| crystal | symmetry | functional | result |
|---|---|---|---|
| CuAuAl2S4 | I-42m | DFT-r2SCAN | density 4.71 g/cm³ |
| tetragonal CuGa2LaPd | I-4m2 | DFT-r2SCAN | absorption of a small sphere in water (400 to 700 nm) 28 μm²/μm³; absorption of a small sphere in water (700 to 1350 nm) 5.5 μm²/μm³ |
| Mg2Cu5Ga4 | Fmmm | DFT-r2SCAN | states at the Fermi level 0.27 per eV per atom |
| tetragonal LaNNiSi | P4/nmm | DFT-r2SCAN | nearest neighbours (Si–N) 1.77 Å; nearest neighbours (Ni–Si) 2.28 Å; nearest neighbours (La–N) 2.49 Å |
| orthorhombic CuEu2In4Rh | Amm2 | DFT-r2SCAN | mean Bader basin volume (Eu) 20.9 Å³; mean Bader basin volume (Rh) 23.4 Å³; mean Bader basin volume (Cu) 18.7 Å³; mean Bader basin volume (In) 24.9 Å³ |
| Ba2Co(OH)6 | P21/c | r2SCAN+U shifted to the HSE06 gap | onset of direct absorption at 1 per μm 5.68 eV; calculated onset above band gap 0.91 eV; onset of direct absorption at 10 per μm 6.40 eV; direct absorption at 589 nm 0.00 per μm; efficiency of an ideal solar cell 0.5 μm thick by direct absorption 0.0 % |
| orthorhombic Al10PrRu2 | Cmcm | DFT-r2SCAN | formation energy -0.6 eV per atom |
| Ti5Si | Cmmm | DFT-r2SCAN | mean Bader charge (Ti) 0.39 e; mean Bader charge (Si) -1.93 e |
| BaNiScTe3 | C2/m | r2SCAN+rVV10 | volume 28 Å³ per atom |
| FeCoNiGa | F-43m | DFT-r2SCAN | reflectance (450 nm) 59 %; reflectance (550 nm) 44 %; reflectance (633 nm) 53 %; reflectance (650 nm) 56 % |
| rhombohedral Au3GeSc4 | R-3m | DFT-r2SCAN | colour CIELAB (L*) 68; colour CIELAB (a*) 0.00; colour CIELAB (b*) -5; colour CIELAB (C*) 5 |
| Fr3IF2 | Immm | r2SCAN+rVV10 shifted to the HSE06 gap | refractive index at long wavelengths 1.68; electronic permittivity 2.81; refractive index at 589 nm 1.70; birefringence at long wavelengths 0.017; birefringence at 589 nm 0.020; Abbe number 35 |
| monoclinic BF5In2 | Cm | r2SCAN+rVV10 shifted to the HSE06 gap | refractive index at long wavelengths 2.51; electronic permittivity 6.28; birefringence at long wavelengths 1.968; birefringence at 589 nm 1.799; onset of direct absorption at 1 per μm 1.50 eV; calculated onset above band gap 0.00 eV |
| monoclinic Np2Rb2S6Zr | C2/m | DFT-HSE06 | calculated band gap 1.1 eV |
| monoclinic CuF6SrZn | C2 | DFT-r2SCAN | bulk over shear modulus 2.28; longitudinal sound speed 4.51 km/s; transverse sound speed 2.37 km/s; mean sound speed 2.65 km/s; Debye temperature 330 K; minimum lattice thermal conductivity 0.90 W/(m K) |
| B27-BTi | - | DFT-r2SCAN | mean interband ε2 from 800 to 2500 nm 15 |
| tetragonal Ag3AuLa2Zn4 | P-4m2 | DFT-r2SCAN | interband ε2 (0.5 eV) 109; interband ε2 (0.75 eV) 64; interband ε2 (1 eV) 42; interband ε2 (1.25 eV) 25; interband ε2 (1.5 eV) 19; interband ε2 (2 eV) 15 |
| trigonal F9Hg2Tl3Zn | P-3m1 | DFT-r2SCAN | energy above hull 23 meV/atom; cohesive energy 3.03 eV/atom; density 8.27 g/cm³; formation energy with spin-orbit coupling -1.882 eV/atom |
| RbAg2IrCl6 | R-3 | r2SCAN+rVV10 | formation energy -1.0 eV per atom |
| monoclinic CuO9S3 | Cc | DFT-r2SCAN | electron effective mass 41.00 electron masses |
| tetragonal Co2TaTi3 | P4/mmm | DFT-r2SCAN | states at the Fermi level per eV per atom of its element (Ti 3d) 0.88; states at the Fermi level per eV per atom of its element (Ta 5d) 0.58; states at the Fermi level per eV per atom of its element (Co 3d) 0.21 |
| tetragonal ordered SrAg2In1.5Ga0.5 | P-4m2 | DFT-r2SCAN | electrons per atom (filled shells, Ag 4d) 9.8; band centre from the Fermi level (filled shells, Ag 4d) -5.11 eV; electrons per atom (filled shells, In 5s) 1.5; band centre from the Fermi level (filled shells, In 5s) -5.55 eV; electrons per atom (filled shells, In 5p) 2.6; band centre from the Fermi level (filled shells, In 5p) -2.18 eV |
| elpasolite Cl6Cs2GdK | - | r2SCAN+rVV10 | mean Bader basin volume (Cs) 42.9 Å³; mean Bader basin volume (K) 18.7 Å³; mean Bader basin volume (Gd) 15.7 Å³; mean Bader basin volume (Cl) 36.9 Å³ |
| hexagonal FeInLa3S7 | P63 | DFT-r2SCAN | field gradient Vzz (In) -2.68 ×10²¹ V/m²; field gradient's asymmetry (In) 0.15; quadrupole coupling size (In) 50.1 MHz; highest NQR line (In) 8.33 MHz |
| cubic CuMgPtSc | F-43m | DFT-r2SCAN | unscreened plasma energy of free electrons 6.22 eV; lowest plasmon 12.87 eV; plasmonic quality −ε1/ε2 at 633 nm 1.2; sunlight absorbed by an opaque piece 32 %; daylight through a 10 nm film 51 %; mean interband ε2 from 800 to 2500 nm 31 |
| Zr2TiC3 | P-3m1 | DFT-r2SCAN | unscreened plasma energy of free electrons 3.46 eV; lowest plasmon 16.79 eV; sunlight absorbed by an opaque piece 51 %; daylight through a 10 nm film 30 %; width of hyperbolic range 0.00 eV; mean interband ε2 from 800 to 2500 nm 26 |
| monoclinic Ag2Na2PuSe4 | C2/m | DFT-HSE06 | calculated least direct gap 1.00 eV |
| La2Pd2Ge | C2/c | DFT-r2SCAN | mean Bader basin volume (La) 22.1 Å³; mean Bader basin volume (Pd) 22.1 Å³; mean Bader basin volume (Ge) 24.6 Å³ |
| jarandolite B3CaH3O7 | - | DFT-r2SCAN | shear modulus 38.6 GPa; Young's modulus 97.7 GPa; Poisson ratio 0.27; density 2.57 g/cm³; hydrostatic bulk modulus 64.0 GPa; universal anisotropy index 1.8 |
| Sc5Ru6Sb | Immm | DFT-HSE06 | calculated band gap with spin-orbit coupling 0.00 eV |
| monoclinic Ga9Pd3Sr | C2/m | DFT-r2SCAN | interband ε2 (0.5 eV) 123; interband ε2 (0.75 eV) 78; interband ε2 (1 eV) 58; interband ε2 (1.25 eV) 50; interband ε2 (1.5 eV) 41; interband ε2 (2 eV) 28 |
| trigonal C2Nb3Sn2V | P3m1 | DFT-r2SCAN | resistivity times mean free path along worst axis 21.6 ×10⁻¹⁶ Ω m² |